Calculated properties

We ran HISS on a nitrogen-on-oxygen substitution in rutile SnO2 (P4_2/mnm) (total magnetic moment 2 μB for q = +3 and 1 μB for q = +2) (remark: it has rearranged away from the named sites; one charge is never the lowest (negative U); such values missed their lab check) and found that its vertical photoluminescence energy for electron capture at charge +3 is 0.92 eV and its vertical hole photoionization energy of the defect in charge state +3 is 3.13 eV. We ran HISS on Bi on Si's site next to interstitial Cl in diamond cubic Si (Fd-3m) (net spin 1 μB at charge +1 and 0 μB at charge 0) (remark: it has rearranged away from the named sites; one charge is never the lowest (negative U); the pair isn't bound at some charges; such values missed their lab check) and found that its vertical photoluminescence energy for electron capture at charge +1 is 0.60 eV, its optical ionization energy (vertical) for electron detrapping from charge 0 is 0.91 eV, its vertical PL energy, valence band hole captured by the defect at q = 0 is 0.51 eV and its vertical hole photoionization energy of the defect in charge state +1 is 0.82 eV. When an oxygen vacancy in alpha-BeO (total magnetic moment 0 μB for q = +2 and 1 μB for q = +1) is calculated with hybrid DFT (HSE06) (remark: such energies were too low in their lab check), the vertical photoluminescence energy for electron capture at charge +2 is 3.49 eV, the optical ionization energy (vertical) for electron detrapping from charge +1 is 7.57 eV, the vertical PL energy, valence band hole captured by the defect at q = +1 is 1.99 eV and the vertical hole photoionization energy of the defect in charge state +2 is 6.08 eV. We ran DD-r2SCAN on a nitrogen-on-oxygen substitution in alpha-quartz GeO2 (P3_121) (total magnetic moment 1 μB for q = 0 and 0 μB for q = -1) (remark: such values missed their lab check) and found that its vertical photoluminescence energy for electron capture at charge 0 is 1.66 eV, its optical ionization energy (vertical) for electron detrapping from charge -1 is 4.08 eV, its vertical PL energy, valence band hole captured by the defect at q = -1 is 3.75 eV and its vertical hole photoionization energy of the defect in charge state 0 is 6.16 eV. We ran DD-r2SCAN on substitutional palladium in cubic diamond (C) (total magnetic moment 3 μB for q = -1 and 2 μB for q = -2) (remark: such values missed their lab check) and found that its vertical photoluminescence energy for electron capture at charge -1 is 0.08 eV, its optical ionization energy (vertical) for electron detrapping from charge -2 is 0.42 eV, its vertical PL energy, valence band hole captured by the defect at q = -2 is 5.16 eV and its vertical hole photoionization energy of the defect in charge state -1 is 5.51 eV. When S on N's site next to a vacancy of Ga in wurtzite GaN (P63mc) (net spin 1 μB at charge -1 and 0 μB at charge -2) is calculated with DD-r2SCAN (remark: such values missed their lab check), the vertical photoluminescence energy for electron capture at charge -1 is 0.84 eV, the optical ionization energy (vertical) for electron detrapping from charge -2 is 2.12 eV, the vertical PL energy, valence band hole captured by the defect at q = -2 is 1.57 eV and the vertical hole photoionization energy of the defect in charge state -1 is 2.85 eV. We ran DFT (r2SCAN) on Ta on Hf's site in HfZrO4 (Pc) (net spin 0 μB at charge -3 and 1 μB at charge -4) (remark: one charge would lose its carrier to a band; the host also self-traps holes; such energies were too low in their lab check) and found that its vertical PL energy, valence band hole captured by the defect at q = -4 is 3.53 eV. When a hafnium-on-aluminum substitution next to a hydrogen interstitial defect in alpha-Al2O3 (R-3c) (spin-polarized, total moment 0 μB at charge state +2 and 1 μB at charge state +1, not the lowest-energy structure but a metastable one at charge state +2) is calculated with hybrid DFT (HSE06) (remark: one charge is never the lowest (negative U); the pair isn't bound at some charges; such energies were too low in their lab check), the vertical photoluminescence energy for electron capture at charge +2 is 0.87 eV, the optical ionization energy (vertical) for electron detrapping from charge +1 is 7.70 eV, the vertical PL energy, valence band hole captured by the defect at q = +1 is 0.41 eV and the vertical hole photoionization energy of the defect in charge state +2 is 7.25 eV. When a nickel-on-boron substitution in cubic BAs (F-43m) (total magnetic moment 2 μB for q = -1 and 1 μB for q = -2) is calculated with HISS (remark: such values missed their lab check), the vertical photoluminescence energy for electron capture at charge -1 is 0.24 eV, the optical ionization energy (vertical) for electron detrapping from charge -2 is 0.51 eV, the vertical PL energy, valence band hole captured by the defect at q = -2 is 1.63 eV and the vertical hole photoionization energy of the defect in charge state -1 is 1.91 eV. We ran HISS on a gallium-on-titanium substitution in rutile TiO2 (total magnetic moment 2 μB for q = +1 and 1 μB for q = 0) (remark: depends on the cell's size; such values missed their lab check) and found that its vertical photoluminescence energy for electron capture at charge +1 is 1.76 eV. When Lu on Hf's site next to Lu on Hf's site in monoclinic HfO2 (P21/c) (net spin 1 μB at charge -1 and 0 μB at charge -2, in a metastable form at charge -2) is calculated with hybrid DFT (HSE06) (remark: one charge is never the lowest (negative U); the pair isn't bound at some charges; such energies were too low in their lab check), the vertical photoluminescence energy for electron capture at charge -1 is 3.52 eV. When C on O's site next to interstitial K in alpha-quartz SiO2 (P3221) (net spin 0 μB at charge +3 and 1 μB at charge +2) is calculated with hybrid DFT (HSE06) (remark: it has rearranged away from the named sites; the same atoms are lower as another defect; the pair isn't bound at some charges; an unsure charge correction; such energies were too low in their lab check), the vertical photoluminescence energy for electron capture at charge +3 is 4.64 eV and the vertical hole photoionization energy of the defect in charge state +3 is 3.18 eV. When C on S's site in 2H-WS2 (P63/mmc) (net spin 0 μB at charge 0 and 1 μB at charge -1) is calculated with hybrid DFT (HSE06) (remark: such energies were too low in their lab check), the vertical photoluminescence energy for electron capture at charge 0 is 0.90 eV, the optical ionization energy (vertical) for electron detrapping from charge -1 is 1.10 eV, the vertical PL energy, valence band hole captured by the defect at q = -1 is 0.42 eV and the vertical hole photoionization energy of the defect in charge state 0 is 0.61 eV. We ran DFT (r2SCAN) on an arsenic-on-zirconium substitution in monoclinic ZrO2 (P2_1/c) (total magnetic moment 1 μB for q = -2 and 0 μB for q = -3) (remark: one charge is never the lowest (negative U); the same atoms are lower as another defect; the host also self-traps holes; such energies were too low in their lab check) and found that its vertical PL energy, valence band hole captured by the defect at q = -3 is 2.99 eV. We ran DD-r2SCAN on interstitial H in MgO (Fm-3m) (net spin 1 μB at charge 0 and 0 μB at charge -1) (remark: one charge is never the lowest (negative U); such values missed their lab check) and found that its vertical photoluminescence energy for electron capture at charge 0 is 1.08 eV, its optical ionization energy (vertical) for electron detrapping from charge -1 is 5.36 eV, its vertical PL energy, valence band hole captured by the defect at q = -1 is 3.26 eV and its vertical hole photoionization energy of the defect in charge state 0 is 7.54 eV. When Sb on In's site in zinc-blende InP (F-43m) (net spin 1 μB at charge +1 and 0 μB at charge 0) is calculated with HISS (remark: such values missed their lab check), the vertical photoluminescence energy for electron capture at charge +1 is 0.12 eV, the optical ionization energy (vertical) for electron detrapping from charge 0 is 0.54 eV, the vertical PL energy, valence band hole captured by the defect at q = 0 is 1.19 eV and the vertical hole photoionization energy of the defect in charge state +1 is 1.61 eV. We ran DFT (r2SCAN) on a cobalt-on-silicon substitution in zinc blende SiC (spin-polarized, total moment 1 μB at charge state 0 and 2 μB at charge state -1, not the lowest-energy structure but a metastable one at charge state -1) (remark: such energies were too low in their lab check) and found that its vertical photoluminescence energy for electron capture at charge 0 is 0.07 eV, its optical ionization energy (vertical) for electron detrapping from charge -1 is 0.69 eV, its vertical PL energy, valence band hole captured by the defect at q = -1 is 1.03 eV and its vertical hole photoionization energy of the defect in charge state 0 is 1.66 eV. When Ni on Y's site in cubic Y2O3 (Ia-3) (on the Y site with 6 O neighbours at a mean 2.28 Å, net spin 2 μB at charge -1 and 1 μB at charge -2, in a metastable form at charge -2) is calculated with DFT (r2SCAN) (remark: the host also self-traps holes; such energies were too low in their lab check), the vertical PL energy, valence band hole captured by the defect at q = -2 is 2.12 eV. When a gallium-on-aluminum substitution next to an aluminum vacancy in AlN (total magnetic moment 2 μB for q = -1 and 1 μB for q = -2) is calculated with hybrid DFT (HSE06) (remark: such energies were too low in their lab check), the vertical photoluminescence energy for electron capture at charge -1 is 2.52 eV, the optical ionization energy (vertical) for electron detrapping from charge -2 is 3.89 eV, the vertical PL energy, valence band hole captured by the defect at q = -2 is 1.70 eV and the vertical hole photoionization energy of the defect in charge state -1 is 3.08 eV. We ran DFT (r2SCAN) on an oxygen-on-nitrogen substitution next to a nitrogen vacancy in β-Si3N4 (on N bonded to 3 Si at 1.73 Å on average and N bonded to 3 Si at 1.74 Å on average, magnetization 0 μB per cell at charge 0 and 1 μB per cell at charge -1, not the lowest-energy form at charge 0) (remark: such energies were too low in their lab check) and found that its vertical photoluminescence energy for electron capture at charge 0 is 1.16 eV, its optical ionization energy (vertical) for electron detrapping from charge -1 is 3.32 eV, its vertical PL energy, valence band hole captured by the defect at q = -1 is 1.67 eV and its vertical hole photoionization energy of the defect in charge state 0 is 3.82 eV. When C on La's site in hexagonal La2O3 (P-3m1) (net spin 2 μB at charge +3 and 1 μB at charge +2) is calculated with HISS (remark: the same atoms are lower as another defect; such values missed their lab check), the vertical photoluminescence energy for electron capture at charge +3 is 3.56 eV. We ran hybrid DFT (HSE06) on a titanium-on-gallium substitution next to an oxygen vacancy in monoclinic Ga2O3 (CN(Ga site) = 6 O at 2.00 Å on average, CN(O site) = 3 Ga at 1.87 Å on average, total moment 0 μ_B in the +1 charge state and 1 μ_B in the 0 charge state) (remark: the pair isn't bound at some charges; the host also self-traps holes; such energies were too low in their lab check) and found that its vertical PL energy, valence band hole captured by the defect at q = 0 is 2.23 eV. We ran HISS on a molybdenum-on-gallium substitution in GaP (total magnetic moment 2 μB for q = +1 and 1 μB for q = 0) (remark: such values missed their lab check) and found that its vertical photoluminescence energy for electron capture at charge +1 is 1.35 eV, its optical ionization energy (vertical) for electron detrapping from charge 0 is 1.55 eV, its vertical PL energy, valence band hole captured by the defect at q = 0 is 1.00 eV and its vertical hole photoionization energy of the defect in charge state +1 is 1.19 eV.